Pr2Rh2Ge (C2/c) by r2SCAN => phonon-limited resistivity at 300 K along the best direction 99.81 μΩ cm
Zr<sub>2</sub>SbO<sub>2</sub> (I4/mmm) by PBEsol => phonon-limited resistivity at 300 K along the best direction 28.23 μΩ cm, ratio of the highest to the lowest resistivity by direction 3.20, phonon-limited resistivity at 77 K by Ziman's formula 3.97 μΩ cm, rise of the phonon-limited resistivity with temperature at 300 K 0.420 % per K, Drude lifetime of the electrons at 300 K 16.6 fs, plasma energy in PBEsol 2.84 eV
Tb2IrZn (P21/m) by r2SCAN => phonon-limited resistivity at 300 K along the best direction 34.85 μΩ cm
Er<sub>2</sub>Ru<sub>3</sub>Si<sub>5</sub> (Ibam) by PBEsol => phonon-limited resistivity at 300 K along the best direction 127.70 μΩ cm, ratio of the highest to the lowest resistivity by direction 3.08, phonon-limited resistivity at 77 K by Ziman's formula 35.42 μΩ cm, rise of the phonon-limited resistivity with temperature at 300 K 0.359 % per K, Drude lifetime of the electrons at 300 K 11.3 fs, plasma energy in PBEsol 1.51 eV
Ti<sub>4</sub>ZnN<sub>2</sub> (Cmcm) by r2SCAN => phonon-limited resistivity at 300 K along the best direction 18.63 μΩ cm
SrHg<sub>2</sub>In<sub>2</sub> (I4/mmm) by PBEsol => phonon-limited resistivity at 300 K along the best direction 15.66 μΩ cm, ratio of the highest to the lowest resistivity by direction 1.66, phonon-limited resistivity at 77 K by Ziman's formula 4.12 μΩ cm, rise of the phonon-limited resistivity with temperature at 300 K 0.339 % per K, Drude lifetime of the electrons at 300 K 8.3 fs, plasma energy in PBEsol 5.72 eV